Computed values

r2SCAN predicts that rhombohedral GeSiCSn (R3m) has a density of states within about 0.4 eV of the Fermi level of 0.035 states/eV per atom.
PBE gives monoclinic Al₂B₃N₅(100) surface (C2) (12.5 Å film) an ionization energy of 5.60 eV.
PBEsol predicts that rhombohedral Cd₄SSeTe₂ (R3m) has a volume of 30.2 Å³/atom.
PBE gives CsCl-type HgLa(110) surface (13.8 Å film) a work function of 3.14 eV.
PBE gives bcc Fe(111) surface (4.9 Å film) a net magnetic moment of 2.70 μB/atom.
r2SCAN predicts that substitutional phosphorus on the selenium site in trigonal PdTeSe (P3m1) (25% P) has a density of states within about 0.4 eV of the Fermi level of 0.364 states/eV per atom.
r2SCAN predicts that tetragonal Al₄ZnNi(100) surface (I422) (9.1 Å film) has a density of states within about 0.2 eV of the Fermi level of 0.385 states/eV per atom.
LDA gives alpha-cristobalite SiO₂(001) surface (5.2 Å film) a mean distance to the nearest neighbour of 1.561 Å, a distance between the film's outermost nuclei of 3.652 Å and a shortest distance between two atoms of 1.515 Å.
PBE predicts that monoclinic ordered CdSe₀.₄Te₀.₆(010) surface (Cm) (6.9 Å film) has an electron affinity of 3.99 eV.
PBEsol gives the neutral oxygen vacancy (site 2 of 2) in β-K₂CO₃ (36-atom cell, from the pure elements) a formation energy of 4.81 eV.
MACE-MPA-0 (machine-learned potential) gives orthorhombic Mo₃TiCN(010) surface (Imm2) (8.5 Å film) a surface energy of 2.04 J/m2.
HSE06 predicts that c-Si(110) surface (17.4 Å film, hydrogen-capped) has an electron affinity of 3.54 eV.